When a Hf(0001)/Cs2GeF6(111) junction is calculated with r²SCAN+rVV10, the minimum atom–atom distance between film and substrate is 1.97 Å and the interfacial dipole shift is 2.76 eV.

We ran r²SCAN+rVV10 on Fm-3m Fe3Al(100) on I-42m Cu2CdSiTe4(001) and found that its minimum atom–atom distance between film and substrate is 2.30 Å and its interfacial dipole shift is 0.0727 eV.

We ran r²SCAN+rVV10 on a FeNi(100)/CdSnAs2(110) junction and found that its minimum atom–atom distance between film and substrate is 2.33 Å and its interfacial dipole shift is -0.0681 eV.

We ran r²SCAN+rVV10 on a hexagonal NbN(10-10)/NdGaO3(001) junction and found that its minimum atom–atom distance between film and substrate is 1.97 Å and its interfacial dipole shift is 1.43 eV.

We ran r²SCAN+rVV10 on a PtGe(101)/rhombohedral MoS2(0001) junction and found that its minimum atom–atom distance between film and substrate is 2.38 Å and its interfacial dipole shift is 0.219 eV.

When Fddd TiSi2(010) on F-43m CuI(110) is calculated with r²SCAN+rVV10, the minimum atom–atom distance between film and substrate is 2.29 Å and the interfacial dipole shift is 0.134 eV.

When P21/c LaTaO4(001) on P3221 SiO2(10-10) is calculated with r²SCAN+rVV10, the minimum atom–atom distance between film and substrate is 1.60 Å and the interfacial dipole shift is -3.42 eV.

We ran r²SCAN+rVV10 on a MnAs(10-11)/GeSb2Te4(0001) junction and found that its minimum atom–atom distance between film and substrate is 2.67 Å and its interfacial dipole shift is -1.13 eV.

When Fm-3m Ag(100) on Pnma ThS2(100) is calculated with r²SCAN+rVV10, the minimum atom–atom distance between film and substrate is 2.48 Å and the interfacial dipole shift is -0.745 eV.

When a PtSi(011)/Y2O3(110) junction is calculated with r²SCAN+rVV10, the minimum atom–atom distance between film and substrate is 1.68 Å and the interfacial dipole shift is 3.00 eV.

When a Ta2Se3(10-1)/RuGe(110) junction is calculated with r²SCAN+rVV10, the minimum atom–atom distance between film and substrate is 2.52 Å and the interfacial dipole shift is -0.519 eV.

When an Y2BiO2(001)/PbS(100) junction is calculated with r²SCAN+rVV10, the minimum atom–atom distance between film and substrate is 2.79 Å and the interfacial dipole shift is 0.533 eV.